DFT results

## PdNiSi(10-10) surface (P-62m), 5.3 Å thick layer
PBEsol results
density of states within about 0.2 eV of the Fermi level: 0.398 states/eV per atom

## NbWS2Te2 (Cm)
rev-vdW-DF2 results
density of states within about 0.2 eV of the Fermi level: 0.730 states/eV per atom

## TiSi, (100) film, about 10 Å thick, with Al for the outermost Si
PBE results
density of states within about 0.2 eV of the Fermi level: 0.699 states/eV per atom

## ThCr2Si2-type Ba122(101) surface, 7.6 Å thick layer
PBEsol results
remark: doubtful
density of states within about 0.2 eV of the Fermi level: 1.079 states/eV per atom

## NbSe2 (niobium diselenide) (P6_3/mmc), 2D form, layer count 5
LDA results
density of states within about 0.2 eV of the Fermi level: 0.879 states/eV per atom

## rock-salt indium nitride
PBE results
density of states within about 0.2 eV of the Fermi level: 0.014 states/eV per atom

## HfWO4 (P4/mmm)
PBEsol results
density of states within about 0.2 eV of the Fermi level: 0.681 states/eV per atom

## D022 VNi3(100) surface (I4/mmm), 3.5 Å thick layer
r2SCAN results
density of states within about 0.2 eV of the Fermi level: 1.452 states/eV per atom

## B2 RuAl (Pm-3m), (110) surface, 4.2 Å film
PBEsol results
density of states within about 0.2 eV of the Fermi level: 1.568 states/eV per atom

## NiSeS (P21/c), (001) surface, 8.6 Å film
PBEsol results
density of states within about 0.2 eV of the Fermi level: 0.632 states/eV per atom

## rock-salt nickel oxide(110) surface, 4.3 Å thick layer
LDA results
remark: doubtful
density of states within about 0.2 eV of the Fermi level: 0.600 states/eV per atom

## NbV(010) surface (Cmmm), 18.6 Å thick layer
PBEsol results
density of states within about 0.2 eV of the Fermi level: 1.487 states/eV per atom

## TaMoS4 (C2/m), 2D form, 1 layer thick
PBE results
density of states within about 0.2 eV of the Fermi level: 0.460 states/eV per atom

## Nb (niobium), (111) thin film, around 8 angstroms thick, outermost niobium swapped out for silver
PBEsol results
density of states within about 0.2 eV of the Fermi level: 1.002 states/eV per atom

## rhombohedral antimony (R-3m)
LDA results
remark: doubtful
density of states within about 0.2 eV of the Fermi level: 0.060 states/eV per atom

## Ba2N (dibarium nitride) (R-3m), (10-11) slab, 16.8 Å thick layer
AM05 results
density of states within about 0.2 eV of the Fermi level: 0.470 states/eV per atom

## NiB (nickel monoboride) (Cmcm), (001) slab, 8.9 Å thick layer
PBE results
density of states within about 0.2 eV of the Fermi level: 0.321 states/eV per atom

## RuPt4(110) surface (I4/mmm), 5.9 Å thick layer
PBE results
density of states within about 0.2 eV of the Fermi level: 1.564 states/eV per atom

## PdNi2 (I4/mmm)
PBE results
density of states within about 0.2 eV of the Fermi level: 1.626 states/eV per atom
mean Fermi velocity: 2.518 10⁵ m/s
spin polarisation near the Fermi level: -77.01 %
shear modulus (Hill average): 71.70 GPa
Young's modulus (Hill average): 190.0 GPa
elastic constant C11: 276.3 GPa

## TiSSe (P3m1)
LDA results
density of states within about 0.2 eV of the Fermi level: 0.278 states/eV per atom

## 6R-tantalum disulfide, 2D form, layer count 3
PBE+D3(BJ) results
density of states within about 0.2 eV of the Fermi level: 0.526 states/eV per atom

## Ti2O (dititanium oxide), (10-10) thin film, ~10 Å thick
PW91 results
density of states within about 0.2 eV of the Fermi level: 1.239 states/eV per atom

## NbWS4 (Cm)
RPBE results
density of states within about 0.2 eV of the Fermi level: 0.452 states/eV per atom

## Li6AgZn(10-10) surface (R-3m), 6.5 Å thick layer
r2SCAN results
density of states within about 0.2 eV of the Fermi level: 0.374 states/eV per atom

## TiSi2 (titanium disilicide), (100) thin film, around 7 angstroms thick, outermost titanium swapped out for hafnium
PBEsol results
density of states within about 0.2 eV of the Fermi level: 0.659 states/eV per atom

## Cu, (001) film, about 11 Å thick
PW91 results
density of states within about 0.2 eV of the Fermi level: 0.336 states/eV per atom

## Zr2Au (I4/mmm)
PBE results
density of states within about 0.2 eV of the Fermi level: 0.525 states/eV per atom
mean Fermi velocity: 4.182 10⁵ m/s

## delta-Al3Ni2(0001) surface, 19.6 Å thick layer
PBE+D2 results
density of states within about 0.2 eV of the Fermi level: 0.263 states/eV per atom

## RuCuAl4(101) surface (P4/mmm), 10.0 Å thick layer
PBEsol results
remark: doubtful
density of states within about 0.2 eV of the Fermi level: 0.485 states/eV per atom

## AgInSe2 (silver indium selenide) (P4/nmm), (100) slab, 3.9 Å thick layer
WC results
density of states within about 0.2 eV of the Fermi level: 0.212 states/eV per atom

## RhPb2 (I4/mcm), (101) surface, 6.6 Å film
PBE results
density of states within about 0.2 eV of the Fermi level: 0.568 states/eV per atom

## B1 tantalum carbide(110) surface, 11.0 Å thick layer
PBE results
density of states within about 0.2 eV of the Fermi level: 0.368 states/eV per atom